r2SCAN+rVV10 run on Mg8TcSn7Sb16 in P-4, No. 81 finished: energy of formation = -0.12 eV per atom
HSE run on Na3Ge5SbO14 in P321, No. 150 finished: theoretical least direct gap = 4.19 eV, theoretical band gap with spin-orbit coupling = 3.97 eV
r2SCAN+rVV10 run on wurtzite CuI finished: net moment = 0.00 μB per atom
DD-r2SCANH with spin-orbit coupling run on wulfenite (PbMoO4) in I41/a finished: theoretical band gap = 4.22 eV
HSE06+D3 run on NaMoSe2 in P-1, No. 2 finished: volume = 18.5 Å³ per atom
r2SCAN+rVV10 run on RbCd2AlTe4 in I-42m, No. 121, (211) face (remark: perhaps lowered by a distortion) finished: surface energy = 0.29 J/m²
r2SCAN+rVV10 run on GeS2 in I2_12_12_1, No. 24 finished: net moment = 0.00 μB per atom
r²SCAN run on HfW3C4 in R3m, No. 160 finished: density = 15.03 g/cm³, energy above competing phases = 103 meV/atom, cohesive energy = 7.89 eV/atom, states at Fermi level = 0.20 per eV per atom
HSE run on Sr7Ag24BeF48 in P1, No. 1 finished: theoretical least direct gap = 0.60 eV
r²SCAN run on SrAu2O4 in I4_1/a, No. 88 finished: hole self-trapping energy = 0.07 eV, depth of the self-trapped hole's level = 0.42 eV
r2SCAN+U, at the ground state's structure run on LiYGaPN4 in I-4, No. 82 finished: estimated depth of Ce³⁺'s 5d level below the conduction band = 0.76 eV
r²SCAN run on HfAs2O7 in Cc, No. 9 finished: energy of formation = -2.00 eV per atom
HSE run on Na3BN2 in P2_1/c, No. 14 finished: theoretical band gap = 2.89 eV
band alignment (HSE06, as a correction to r2SCAN) run on Hf2ZrO6 in P4_2/nmc, No. 137, (102) face, against: GaN (remark: about 0.6 eV more on a face of like energy) finished: barrier for holes from GaN by HSE06 = 1.23 eV
r2SCAN+rVV10 run on La3BiN in Cmcm, No. 63 finished: density = 7.36 g/cm³, energy above competing phases = 63 meV/atom, cohesive energy = 5.16 eV/atom, states at Fermi level = 0.51 per eV per atom
r2SCAN+rVV10 run on Cs8Mg3Cd9Te4S12 in Pc, No. 7, (001) face (remark: may be polar) finished: surface energy = 0.40 J/m²